Calculated properties

TaNbP2 (Cm) | GGA-PBEsol | density of electronic states g(E) within roughly 0.4 eV on either side of the Fermi level 0.235 states/eV per atom | ΔE vs. Pmm2 order 0.108 meV per atom
RuRhAl2 (P2/m) | GGA-PBE | density of electronic states g(E) within roughly 0.4 eV on either side of the Fermi level 0.373 states/eV per atom
TiNbC2 (R-3m) | MS2 | density of electronic states g(E) within roughly 0.4 eV on either side of the Fermi level 0.309 states/eV per atom
Al4HfZrC5 (R3m), (0001) biaxial strain, ε = +0.75% | r²SCAN | density of electronic states g(E) within roughly 0.4 eV on either side of the Fermi level 0.144 states/eV per atom | energy relative to the unstrained structure 1.954 meV per atom | half-trace of the in-plane stress tensor (compression negative) 3.570 GPa
IrPt7Ge2Si6 (Pm), constrained to the IrNi7Ge2Si6 lattice | GGA-PBEsol | density of electronic states g(E) within roughly 0.4 eV on either side of the Fermi level 0.203 states/eV per atom
NbTi3Si8 (Pmm2) | LDA (remark: doubtful: the average over energy may be far from the value at the Fermi level itself, and can even change the other way) | density of electronic states g(E) within roughly 0.4 eV on either side of the Fermi level 0.333 states/eV per atom
W3MoSi8 (C2/m) | GGA-PBE | density of electronic states g(E) within roughly 0.4 eV on either side of the Fermi level 0.129 states/eV per atom
Mo2C (Fd-3m), on the lattice of Ti2C | GGA-PBE | density of electronic states g(E) within roughly 0.4 eV on either side of the Fermi level 0.593 states/eV per atom
La2Ni4Zn3Ge3 (P6/mmm) | AM05 | density of electronic states g(E) within roughly 0.4 eV on either side of the Fermi level 0.538 states/eV per atom
rock-salt CdO | LDA (remark: doubtful) | density of electronic states g(E) within roughly 0.4 eV on either side of the Fermi level 0.042 states/eV per atom
Y3Ag4 (R-3) | LDA | density of electronic states g(E) within roughly 0.4 eV on either side of the Fermi level 0.748 states/eV per atom
TiZr2MoB8 (Pmmm) | WC | density of electronic states g(E) within roughly 0.4 eV on either side of the Fermi level 0.252 states/eV per atom
Ni2Ge (Pnma), (100) biaxial strain, ε = -1% | r²SCAN | density of electronic states g(E) within roughly 0.4 eV on either side of the Fermi level 0.445 states/eV per atom
Si11C (Pm), (001) biaxial strain, ε = -0.5% | SCAN | density of electronic states g(E) within roughly 0.4 eV on either side of the Fermi level 0.044 states/eV per atom
Li2Zn2GaSb (Pm), (001) biaxial strain, ε = -3.6% | GGA-PBE | density of electronic states g(E) within roughly 0.4 eV on either side of the Fermi level 0.159 states/eV per atom | energy relative to the unstrained structure 20.50 meV per atom | half-trace of the in-plane stress tensor (compression negative) -5.252 GPa
Hf2ZrNbO8 (Pmm2), (001) biaxial strain, ε = +2% | GGA-PBEsol (remark: doubtful: the average over energy may be far from the value at the Fermi level itself, and can even change the other way) | density of electronic states g(E) within roughly 0.4 eV on either side of the Fermi level 0.248 states/eV per atom